Within r²SCAN, orthorhombic Ga2ZnPtCa [Imm2] is found to have an absorption cross section per unit volume of a small sphere in water from 400 to 700 nm of 21 μm²/μm³ and an absorption cross section per unit volume of a small sphere in water from 700 to 1350 nm of 4.6 μm²/μm³.
hexagonal Au3Pd2Ca [P6/mmm] was studied in r²SCAN, where its absorption cross section per unit volume of a small sphere in water from 400 to 700 nm equals 20 μm²/μm³ and its absorption cross section per unit volume of a small sphere in water from 700 to 1350 nm equals 6.4 μm²/μm³.